DFT results

Compound & Space group & Case & Method & Remark & top zone-centre optical mode [cm⁻¹] \\
\hline
Sc2AlN3 & Pmmm & - & PET-OMAD-S (machine-learned potential) & without LO-TO splitting & 736 \\
Sn2SiS2Se4 & P3m1 & at 3 GPa & rVV10 & without LO-TO splitting & 423 \\
Na2LiRhCl6 & R3 & uniaxially strained by +1.6% along [0001] & r²SCAN & without LO-TO splitting & 323 \\
BaMgBiF & P4/nmm & -2% biaxial strain parallel to (001) & r²SCAN & without LO-TO splitting & 279 \\